wurtzite gallium nitride (#186), Cd replacing Ga complexed with a native Ga interstitial, charge 0, atom: N with 3 Ga at 1.90 Å and 1 Cd at 2.12 Å, 2.1 Å from the defect by r2SCAN ΔSCF (remark: such values missed their lab check) → N 1s core-level binding energy shift from the defect-free crystal -0.52 eV, initial-state N 1s binding-energy shift with respect to the pristine crystal -0.48 eV, ΔE_B(N 1s) due to final-state effects (vs. the pristine host) -0.04 eV